* rhombohedral B2CeCrO6 [R-3]: r2SCAN+U (on a learned potential's structures, which DFT didn't relax again where its forces were small, with any size correction from that potential's own relaxations) lowest energy barrier for long-range migration of interstitial Cu 0.117 eV
* monoclinic calcium metavanadate [C2/m]: r2SCAN (on a learned potential's structures, which DFT didn't relax again where its forces were small, with any size correction from that potential's own relaxations) (remark: here with no correction for the supercell's size) lowest energy barrier for long-range migration of interstitial Cu 0.34 eV
* Mg2GeO4 [Pnma]: r2SCAN (on a learned potential's structures, which DFT didn't relax again where its forces were small, with any size correction from that potential's own relaxations) lowest energy barrier for long-range migration of interstitial Cu 0.983 eV
* rhombohedral Ho3O6Sc [R-3]: r2SCAN (on a learned potential's structures, which DFT didn't relax again where its forces were small, with any size correction from that potential's own relaxations) lowest energy barrier for long-range migration of interstitial Cu 1.053 eV
* 2H-barium nickelate [P6_3/mmc]: r2SCAN+U (on a learned potential's structures, which DFT didn't relax again where its forces were small, with any size correction from that potential's own relaxations) (remark: here with no correction for the supercell's size) lowest energy barrier for long-range migration of interstitial Cu 0.911 eV
* Ruddlesden-Popper Ca4O10Ti3: r2SCAN+U (on a learned potential's structures, which DFT didn't relax again where its forces were small, with any size correction from that potential's own relaxations) lowest energy barrier for long-range migration of interstitial Cu 0.311 eV
* zircon-type lutetium orthovanadate [I4_1/amd]: r2SCAN (on a learned potential's structures, which DFT didn't relax again where its forces were small, with any size correction from that potential's own relaxations) lowest energy barrier for long-range migration of interstitial Cu 0.109 eV
* xenotime-type holmium arsenate: r2SCAN (on a learned potential's structures, which DFT didn't relax again where its forces were small, with any size correction from that potential's own relaxations) lowest energy barrier for long-range migration of interstitial Cu 0.008 eV